crystal; space group; system; functional; result
Cu2ZrS3; Cc; -; PET-OMAD-S (machine-learned potential); volume 19.2 Å³/atom
LaZrPt2Ge2; P-3m1; -; DFT (r2SCAN); calculated band gap 0.00 eV
EuNiSnGe2; I4mm; -; SevenNet-l3i5 (machine-learned potential); formation energy -0.50 eV/atom
YBrClI; P-1, #2; under uniaxial strain of +1% in the [010] direction; rVV10; mean electron effective mass 1.20 m_e